According to B3LYP-D4/C-PCM, the intermediate in the aqueous cleavage of the Sc-N bond of ScF2(H2O)-NHSc(OH)2(H2O) (a cluster model of ScN) by HCl (3 further explicit waters, etchant at 1 mol/L, its parts already together, a path on which the metal first binds the new group; at this point: with the bond whole and a new group other than water on the metal) has a scandium–nitrogen separation along the bond to the leaving group of 2.189 Å, an internuclear separation R(Sc–Cl) of the new bond of 2.524 Å and a new bond–leaving group bond angle of 96 °.
At the ωB97X-D3(BJ) level, the transition state of the gas-phase silylation Sc(Me-amd)Cp2 + Si2H6 → Sc(SiH3)Cp2 + SiH3N(C(CH3)(NCH3))(CH3) (singlet path; Me-amd: N,N'-dimethylacetamidinate) shows a length of the Sc-N bond being cleaved of 2.46 Å, a Mayer bond order (MBO) of the Sc–N bond being broken of 0.35, a Si···Si distance (breaking bond) of 2.84 Å, a Mayer BO (Si-Si, breaking) of 0.33, an interatomic distance R(Sc-Si) of the incipient bond of 2.83 Å and a Sc–Si Mayer bond order (forming bond) of 0.62.